Calculated properties

Ta(NMe2)5 adsorbed on fluorinated bixbyite Y2O3(111), with 3.1 bridging F per nm², molecularly adsorbed at 0.52 per nm²; r2SCAN+rVV10; shortest N-Y bond length between adsorbate and surface 2.63 Å; shortest Ta-F bond length between adsorbate and surface 2.27 Å; largest change in Ta-N bond length on adsorption 0.226 Å; largest change in C-N bond length on adsorption 0.023 Å; largest change in C-H bond length on adsorption 0.010 Å